First-principles data

| Crystal | System | Method | Remark | Result |
|---|---|---|---|---|
| amorphous In-Ga-Zn-O (In:Ga:Zn = 2:2:1) | In atom (bonded to 5 O; 3.31 Å from the defect) at interstitial H (charge -1; as H on metal; nearest metals Zn at 1.6 Å, In at 2.1 Å, Ga at 2.7 Å, In at 2.8 Å and In at 3.3 Å) | DFT-r2SCAN | not checked against measurements; a learned potential made the glass; usually not the lowest form at this charge; includes a lasting rearrangement of the glass; without the cell's charged background, about 0.2 eV higher per unit of positive charge; with the core hole its sign may differ | initial-state ΔBE(In 1s) vs. the In mean in the defect-free film -0.05 eV; defect-induced initial-state shift in the In 1s binding energy of the same atom 0.01 eV |
| amorphous In-Ga-Zn-O (In:Ga:Zn = 1:4:1) | In atom (bonded to 5 O; 2.62 Å from the defect) at interstitial H (charge +1; as a hydroxyl; nearest metals Ga at 2.4 Å, Ga at 2.6 Å, In at 2.6 Å, Ga at 2.8 Å and Ga at 2.9 Å) | DFT-r2SCAN | not checked against measurements; a learned potential made the glass; includes a lasting rearrangement of the glass; without the cell's charged background, about 0.2 eV higher per unit of positive charge; with the core hole its sign may differ | initial-state ΔBE(In 1s) vs. the In mean in the defect-free film 0.04 eV; defect-induced initial-state shift in the In 1s binding energy of the same atom -0.25 eV |
| amorphous In-Ga-Zn-O (In:Ga:Zn = 3:1:2) | In atom (bonded to 6 O; 2.89 Å from the defect) at interstitial H (charge -1; as a hydroxyl; nearest metals Zn at 2.5 Å, Ga at 2.9 Å, In at 2.9 Å, Ga at 2.9 Å and In at 3.0 Å) | DFT-r2SCAN | not checked against measurements; a learned potential made the glass; it may ionize in a larger cell; metals trap two of the electrons, and in HSE06 such forms are almost never as stable as charge +1; without the cell's charged background, about 0.2 eV higher per unit of positive charge; with the core hole its sign may differ | initial-state ΔBE(In 1s) vs. the In mean in the defect-free film -0.22 eV; defect-induced initial-state shift in the In 1s binding energy of the same atom 0.09 eV |
| amorphous In-Ga-Zn-O (In:Ga:Zn = 3:1:1) | In atom (neighbours O at 2.07, 2.08, 2.13, 2.15 and 2.15 Å; nearest metal In at 3.16 Å), defect-free quenched configuration #4 | DFT-r2SCAN | not checked against measurements; a learned potential made the glass | initial-state ΔBE(In 1s) vs. the In mean in the defect-free film 0.34 eV |
| amorphous InGaZnO4 | In atom (with a share of the trapped electrons; neighbours O at 2.09, 2.13, 2.18 and 2.42 Å; nearest metal Zn at 2.67 Å; 1.81 Å from the defect) at an O vacancy (charge 0; the missing O was bonded to 2 In, 1 Ga and 1 Zn; nearest metals In at 1.8 Å, Zn at 1.9 Å, Ga at 2.2 Å, In at 2.7 Å and Zn at 3.2 Å) | DFT-r2SCAN | not checked against measurements; a learned potential made the glass; with the core hole its sign may differ | initial-state ΔBE(In 1s) vs. the In mean in the defect-free film -0.34 eV; defect-induced initial-state shift in the In 1s binding energy of the same atom 0.06 eV |
| amorphous indium-zinc oxide (1:5 In:Zn) | In atom (bonded to 6 O; 3.94 Å from the defect) at interstitial H (charge -1; as H on metal; nearest metals Zn at 1.7 Å, Zn at 1.7 Å, In at 2.7 Å, In at 3.0 Å and Zn at 3.0 Å) | DFT-r2SCAN | not checked against measurements; a learned potential made the glass; usually not the lowest form at this charge; without the cell's charged background, about 0.2 eV higher per unit of positive charge; with the core hole its sign may differ | initial-state ΔBE(In 1s) vs. the In mean in the defect-free film -0.07 eV; defect-induced initial-state shift in the In 1s binding energy of the same atom -0.14 eV |
| amorphous indium-gallium oxide (3:1 In:Ga) | In atom (bonded to 5 O and 1 H; to 5 O without the defect; 2.00 Å from the defect) at interstitial H (charge -1; as H on metal; nearest metals In at 1.8 Å, In at 2.0 Å, Ga at 2.8 Å, In at 3.0 Å and Ga at 3.7 Å) | DFT-r2SCAN | not checked against measurements; a learned potential made the glass; usually not the lowest form at this charge; without the cell's charged background, about 0.2 eV higher per unit of positive charge; with the core hole its sign may differ | initial-state ΔBE(In 1s) vs. the In mean in the defect-free film 0.08 eV; defect-induced initial-state shift in the In 1s binding energy of the same atom -0.16 eV |
| amorphous indium-gallium oxide (2:1 In:Ga) | In atom (bonded to 6 O; 2.38 Å from the defect) at interstitial H (charge -1; as a hydroxyl; nearest metals In at 2.4 Å, In at 2.6 Å, In at 2.7 Å, In at 2.8 Å and Ga at 3.1 Å) | DFT-r2SCAN | not checked against measurements; a learned potential made the glass; metals trap two of the electrons, and in HSE06 such forms are almost never as stable as charge +1; without the cell's charged background, about 0.2 eV higher per unit of positive charge; with the core hole its sign may differ | initial-state ΔBE(In 1s) vs. the In mean in the defect-free film 0.63 eV; defect-induced initial-state shift in the In 1s binding energy of the same atom 0.48 eV |
| amorphous In-Ga-Zn-O (In:Ga:Zn = 4:1:1) | In atom (bonded to 6 O; to 5 O without the defect; 3.49 Å from the defect) at interstitial H (charge -1; as a hydroxyl; nearest metals Zn at 2.3 Å, In at 2.5 Å, In at 2.6 Å, In at 2.6 Å and In at 2.8 Å) | DFT-r2SCAN | not checked against measurements; a learned potential made the glass; it may ionize in a larger cell; metals trap two of the electrons, and in HSE06 such forms are almost never as stable as charge +1; without the cell's charged background, about 0.2 eV higher per unit of positive charge; with the core hole its sign may differ | initial-state ΔBE(In 1s) vs. the In mean in the defect-free film 0.12 eV; defect-induced initial-state shift in the In 1s binding energy of the same atom -0.08 eV |
| amorphous indium-gallium oxide (1:2 In:Ga) | In atom (bonded to 5 O; 2.75 Å from the defect) at interstitial H (charge -1; as H on metal; nearest metals Ga at 1.5 Å, Ga at 2.1 Å, In at 2.8 Å, Ga at 2.8 Å and In at 2.9 Å) | DFT-r2SCAN | not checked against measurements; a learned potential made the glass; usually not the lowest form at this charge; without the cell's charged background, about 0.2 eV higher per unit of positive charge; with the core hole its sign may differ | initial-state ΔBE(In 1s) vs. the In mean in the defect-free film -0.08 eV; defect-induced initial-state shift in the In 1s binding energy of the same atom -0.07 eV |
| amorphous In-Ga-Zn-O (In:Ga:Zn = 10:1:1) | In atom (neighbours O at 2.06, 2.15, 2.20 and 2.23 Å; H at 1.93 Å; nearest metal Zn at 2.95 Å; 1.87 Å from the defect) at an O vacancy holding two H (charge +2; as one H on metal and a hydroxyl; the missing O was bonded to 3 In and 1 Zn; nearest metals In at 1.9 Å, In at 2.3 Å, Zn at 2.6 Å, In at 2.8 Å and In at 3.4 Å) | DFT-r2SCAN | not checked against measurements; a learned potential made the glass; without the cell's charged background, about 0.2 eV higher per unit of positive charge; with the core hole its sign may differ | initial-state ΔBE(In 1s) vs. the In mean in the defect-free film 0.37 eV; defect-induced initial-state shift in the In 1s binding energy of the same atom 0.44 eV |
| amorphous In-Ga-Zn oxide (In:Ga:Zn = 2:1:3) | In atom (bonded to 5 O; 3.03 Å from the defect) at interstitial H (charge +1; as a hydroxyl; nearest metals Zn at 2.5 Å, In at 2.7 Å, In at 2.7 Å, In at 2.7 Å and Zn at 2.9 Å) | DFT-r2SCAN | not checked against measurements; a learned potential made the glass; includes a lasting rearrangement of the glass; without the cell's charged background, about 0.2 eV higher per unit of positive charge; with the core hole its sign may differ | initial-state ΔBE(In 1s) vs. the In mean in the defect-free film 0.03 eV; defect-induced initial-state shift in the In 1s binding energy of the same atom 0.10 eV |
| amorphous indium-zinc oxide (5:1 In:Zn) | In atom (with a share of the trapped electrons; neighbours O at 2.05, 2.24, 2.27 and 2.31 Å; nearest metal In at 3.12 Å; 1.84 Å from the defect) at an O vacancy (charge 0; the missing O was bonded to 3 In and 1 Zn; nearest metals In at 1.8 Å, Zn at 2.4 Å, In at 2.6 Å, In at 2.7 Å and In at 3.0 Å) | DFT-r2SCAN | not checked against measurements; a learned potential made the glass; it may ionize in a larger cell; with the core hole its sign may differ | initial-state ΔBE(In 1s) vs. the In mean in the defect-free film 0.50 eV; defect-induced initial-state shift in the In 1s binding energy of the same atom 0.25 eV |
| amorphous In-Zn oxide (In:Zn = 2:1) | In atom (bonded to 5 O; to 6 O without the defect; 3.90 Å from the defect) at interstitial H (charge -1; as H on metal; nearest metals In at 1.8 Å, In at 1.9 Å, Zn at 2.9 Å, In at 3.0 Å and Zn at 3.4 Å) | DFT-r2SCAN | not checked against measurements; a learned potential made the glass; usually not the lowest form at this charge; without the cell's charged background, about 0.2 eV higher per unit of positive charge; with the core hole its sign may differ | initial-state ΔBE(In 1s) vs. the In mean in the defect-free film -0.47 eV; defect-induced initial-state shift in the In 1s binding energy of the same atom -0.02 eV |
| amorphous In-Ga-Zn oxide (In:Ga:Zn = 1:2:1) | In atom (bonded to 6 O; 3.55 Å from the defect) at an O vacancy (charge +2; the missing O was bonded to 2 In and 1 Ga; nearest metals In at 2.4 Å, Ga at 2.6 Å, Ga at 2.8 Å, In at 3.0 Å and Ga at 3.2 Å) | DFT-r2SCAN | not checked against measurements; a learned potential made the glass; without the cell's charged background, about 0.2 eV higher per unit of positive charge; with the core hole its sign may differ | initial-state ΔBE(In 1s) vs. the In mean in the defect-free film -0.29 eV; defect-induced initial-state shift in the In 1s binding energy of the same atom -0.04 eV |
| amorphous In-Ga-Zn oxide (In:Ga:Zn = 5:1:6) | In atom (bonded to 6 O; 3.80 Å from the defect) at an O vacancy holding one H (charge -1; as H on metal; the missing O was bonded to 1 In, 1 Ga and 1 Zn; nearest metals Ga at 1.8 Å, Zn at 2.1 Å, In at 2.7 Å, In at 3.0 Å and Zn at 3.0 Å) | DFT-r2SCAN | not checked against measurements; a learned potential made the glass; it may ionize in a larger cell; metals trap two of the electrons, and in HSE06 such forms are almost never as stable as charge +1; includes a lasting rearrangement of the glass; without the cell's charged background, about 0.2 eV higher per unit of positive charge; with the core hole its sign may differ | initial-state ΔBE(In 1s) vs. the In mean in the defect-free film -0.05 eV; defect-induced initial-state shift in the In 1s binding energy of the same atom -0.11 eV |
| amorphous In-Ga-Zn-O (In:Ga:Zn = 5:1:3) | In atom (bonded to 5 O and 1 H; to 6 O without the defect; 2.02 Å from the defect) at an O vacancy holding one H (charge -1; as H on metal; the missing O was bonded to 3 In and 1 Zn; nearest metals In at 1.9 Å, Zn at 2.3 Å, In at 2.3 Å, In at 2.5 Å and In at 3.7 Å) | DFT-r2SCAN | not checked against measurements; a learned potential made the glass; it may ionize in a larger cell; metals trap two of the electrons, and in HSE06 such forms are almost never as stable as charge +1; without the cell's charged background, about 0.2 eV higher per unit of positive charge; with the core hole its sign may differ | initial-state ΔBE(In 1s) vs. the In mean in the defect-free film -0.15 eV; defect-induced initial-state shift in the In 1s binding energy of the same atom -0.18 eV |
| amorphous In-Ga-Zn oxide (In:Ga:Zn = 2:1:1) | In atom (bonded to 6 O; to 5 O without the defect; 3.33 Å from the defect) at an O vacancy holding one H (charge -1; as H on metal; the missing O was bonded to 1 Ga and 2 Zn; nearest metals Zn at 1.6 Å, Ga at 1.6 Å, Zn at 2.2 Å, Zn at 2.6 Å and In at 3.3 Å) | DFT-r2SCAN | not checked against measurements; a learned potential made the glass; the structure isn't a minimum in HSE06; it may ionize in a larger cell; metals trap two of the electrons, and in HSE06 such forms are almost never as stable as charge +1; without the cell's charged background, about 0.2 eV higher per unit of positive charge; with the core hole its sign may differ | initial-state ΔBE(In 1s) vs. the In mean in the defect-free film -0.54 eV; defect-induced initial-state shift in the In 1s binding energy of the same atom -0.49 eV |
| amorphous In-Ga-Zn-O (In:Ga:Zn = 4:2:3) | In atom (bonded to 5 O; 2.78 Å from the defect) at interstitial H (charge +1; as a hydroxyl; nearest metals Ga at 2.5 Å, In at 2.5 Å, In at 2.6 Å, Ga at 2.7 Å and In at 2.8 Å) | DFT-r2SCAN | not checked against measurements; a learned potential made the glass; without the cell's charged background, about 0.2 eV higher per unit of positive charge; with the core hole its sign may differ | initial-state ΔBE(In 1s) vs. the In mean in the defect-free film 0.02 eV; defect-induced initial-state shift in the In 1s binding energy of the same atom 0.11 eV |
| amorphous In-Ga-Zn-O (In:Ga:Zn = 3:2:1) | In atom (bonded to 6 O; 3.61 Å from the defect) at interstitial H (charge +1; as a hydroxyl; nearest metals In at 2.5 Å, In at 2.7 Å, In at 2.7 Å, In at 2.9 Å and Ga at 2.9 Å) | DFT-r2SCAN | not checked against measurements; a learned potential made the glass; without the cell's charged background, about 0.2 eV higher per unit of positive charge; with the core hole its sign may differ | initial-state ΔBE(In 1s) vs. the In mean in the defect-free film -0.33 eV; defect-induced initial-state shift in the In 1s binding energy of the same atom 0.08 eV |
| amorphous indium-zinc oxide (1:1 In:Zn) | In atom (with a share of the trapped electrons; neighbours O at 2.22, 2.33 and 2.38 Å; nearest metal Zn at 3.20 Å; 1.74 Å from the defect) at an O vacancy (charge 0; the missing O was bonded to 2 In and 1 Zn; nearest metals In at 1.7 Å, Zn at 2.0 Å, In at 2.2 Å, In at 3.1 Å and Zn at 3.8 Å) | DFT-r2SCAN | not checked against measurements; a learned potential made the glass; with the core hole its sign may differ | initial-state ΔBE(In 1s) vs. the In mean in the defect-free film 0.51 eV; defect-induced initial-state shift in the In 1s binding energy of the same atom 0.19 eV |
| amorphous In-Ga-Zn-O (In:Ga:Zn = 2:1:2) | In atom (bonded to 5 O; 3.73 Å from the defect) at interstitial H (charge -1; as H on metal; nearest metals Zn at 1.8 Å, In at 1.9 Å, Zn at 2.4 Å, In at 3.3 Å and Zn at 3.4 Å) | DFT-r2SCAN | not checked against measurements; a learned potential made the glass; usually not the lowest form at this charge; without the cell's charged background, about 0.2 eV higher per unit of positive charge; with the core hole its sign may differ | initial-state ΔBE(In 1s) vs. the In mean in the defect-free film -0.22 eV; defect-induced initial-state shift in the In 1s binding energy of the same atom -0.04 eV |
| amorphous In-Ga oxide (In:Ga = 1:1) | In atom (bonded to 5 O; to 6 O without the defect; 2.06 Å from the defect) at an O vacancy (charge +2; the missing O was bonded to 1 In and 2 Ga; nearest metals In at 2.1 Å, Ga at 2.2 Å, Ga at 2.3 Å, Ga at 2.7 Å and Ga at 3.2 Å) | DFT-r2SCAN | not checked against measurements; a learned potential made the glass; includes a lasting rearrangement of the glass; without the cell's charged background, about 0.2 eV higher per unit of positive charge; with the core hole its sign may differ | initial-state ΔBE(In 1s) vs. the In mean in the defect-free film 0.73 eV; defect-induced initial-state shift in the In 1s binding energy of the same atom 0.23 eV |